Calculated properties

* rhombohedral lanthanum aluminate (R-3c), N at the O position (N_O), net spin 1 μB at charge 0 and 0 μB at charge -1: HSE06 hybrid DFT (remark: such energies were too low in their lab check) vertical photoluminescence energy for electron capture at charge 0 2.44 eV, vertical optical ionization energy, electron to the conduction band, initial charge state -1 4.54 eV, classical (Franck-Condon) emission energy for radiative hole capture at charge -1 0.93 eV, vertical excitation energy from the VBM to the defect level, initial charge state 0 3.03 eV
* amorphous In-Zn oxide (In:Zn = 1:5), O atom (bonded to 3 Zn; to 4 Zn without the defect; 1.71 Å from the defect) at an O vacancy holding two H (charge +2; as one H on metal and a hydroxyl; the missing O was bonded to 4 Zn; nearest metals Zn at 1.9 Å, Zn at 2.0 Å, Zn at 2.2 Å, Zn at 2.4 Å and Zn at 2.7 Å): r2SCAN meta-GGA (remark: such values missed their lab check; a learned potential made the glass) C_Q (e²qQ/h) of ¹⁷O 3.98 MHz, EFG asymmetry parameter η 0.23
* hydroxylated hexagonal La2O3(0001), with 10.0 OH per nm², N atom (bonded to 2 C, and to La of the surface) of intact adsorbed pyridine, coverage 0.83 per nm²: r²SCAN ΔSCF on r²SCAN+rVV10 geometries (remark: not checked against measurements; one of several forms of this termination; the surface is metastable, as it has a lower form) initial-state part of the N 1s shift (relative to N bonded to 2 C in gaseous pyridine) 0.45 eV
* Ir(111) (clean), band of the antisymmetric deformation of CH3 bonded to N (mixed with the umbrella of CH3 bonded to N; the lower in wavenumber of 2 such; one mode per cell) at the reacting site after the step Hf(NMe2)4 → Hf(NMe2)3* + NMe2*, 1.0 nm² cell: r²SCAN+rVV10 (remark: the product may have lower forms) contribution of the assigned motion to the band 67 %